NbS₂, 2D form | GGA-PBE | electronic DOS in a window of about ±0.2 eV centered on the Fermi energy: 0.887 states/eV per atom | mean 2D Young's modulus: 88.26 N/m
Co2MoVAs4 in P-6m2 | DFT-LDA | electronic DOS in a window of about ±0.2 eV centered on the Fermi energy: 0.508 states/eV per atom
orthorhombic V₂GeO in Cmmm, at a pressure of 4 GPa | GGA-PBEsol | electronic DOS in a window of about ±0.2 eV centered on the Fermi energy: 0.674 states/eV per atom
orthorhombic NiPtGeSi in Pmn2₁, +0.8% biaxial strain parallel to (100) | PW91 | electronic DOS in a window of about ±0.2 eV centered on the Fermi energy: 0.315 states/eV per atom
CuInO2 in P4mm, on the lattice of CuGaO2 | DFT-LDA | electronic DOS in a window of about ±0.2 eV centered on the Fermi energy: 0.327 states/eV per atom | average Fermi velocity: 5.290 10⁵ m/s
orthorhombic CrNbN₂ in Pmm2 | GGA-PBE | electronic DOS in a window of about ±0.2 eV centered on the Fermi energy: 0.485 states/eV per atom | average Fermi velocity: 2.561 10⁵ m/s
monoclinic PdCoSi₂ in P2₁, +0.5% biaxial strain parallel to (001) | GGA-PBE | electronic DOS in a window of about ±0.2 eV centered on the Fermi energy: 0.441 states/eV per atom | E(ε) − E(0): 0.359 meV atom⁻¹ | half-trace of the in-plane stress tensor (compression negative): 0.941 GPa
monoclinic Al₃Cu₄ in C2/m, +2% biaxial strain parallel to (001) | WC | electronic DOS in a window of about ±0.2 eV centered on the Fermi energy: 0.269 states/eV per atom
MoTaSe₄, 2D form, +2.4% in-plane biaxial strain | GGA-PBEsol | electronic DOS in a window of about ±0.2 eV centered on the Fermi energy: 0.526 states/eV per atom | E(ε) − E(0): 13.24 meV atom⁻¹ | mean in-plane 2D stress (positive = tensile): 2.831 N/m
orthorhombic SiPbN₂F₂ in Cmmm, at a pressure of 7.5 GPa | r2SCAN meta-GGA (remark: doubtful) | electronic DOS in a window of about ±0.2 eV centered on the Fermi energy: 0.048 states/eV per atom
cubic FeCo in Pm3̄m | rSCAN | electronic DOS in a window of about ±0.2 eV centered on the Fermi energy: 0.378 states/eV per atom | average Fermi velocity: 5.559 10⁵ m/s | spin polarization ratio near the Fermi energy: -26.53 % | maximum local spin moment: 3.042 μ_B; vs experiment: ordered moment = 2.9 μB (for Fe, ordered alloy, neutron diffraction and magnetometer)
In2Sb2SeTe5 in Cm, on the lattice of Bi2Sb2SeTe5 | PBE+D3(BJ) (remark: doubtful) | electronic DOS in a window of about ±0.2 eV centered on the Fermi energy: 0.246 states/eV per atom
HgGeN2 in P3m1 | SCAN (remark: doubtful) | electronic DOS in a window of about ±0.2 eV centered on the Fermi energy: 0.132 states/eV per atom
rhombohedral SnCd₂Ag₄Mg in R3̄m, -1.5% strain along [0001], no Poisson relaxation | GGA-PBE | electronic DOS in a window of about ±0.2 eV centered on the Fermi energy: 0.267 states/eV per atom | E(ε) − E(0): 1.810 meV atom⁻¹ | axial stress under uniaxial loading (tensile positive): -1.608 GPa
orthorhombic MoWCr₂N₄ in Pmm2, -0.75% biaxial strain parallel to (001) | GGA-PBE | electronic DOS in a window of about ±0.2 eV centered on the Fermi energy: 0.568 states/eV per atom | spin polarization ratio near the Fermi energy: 19.04 % | maximum local spin moment: 1.222 μ_B
Ta2NbSe2Te4 in Cm, -0.75% uniaxial strain along [001] | optB88-vdW | electronic DOS in a window of about ±0.2 eV centered on the Fermi energy: 0.435 states/eV per atom | E(ε) − E(0): 0.176 meV atom⁻¹ | axial stress under uniaxial loading (tensile positive): -0.285 GPa